First-principles data

ordered In<sub>0.25</sub>Al<sub>0.75</sub>As [P-43m, No. 215], magnesium at the indium position, ordered alloy / HSE06 / d<sub>NN</sub>(Mg–As) at q = -1: 2.56 Å / displacement of Mg from the lattice site in charge state -1: 0.00 Å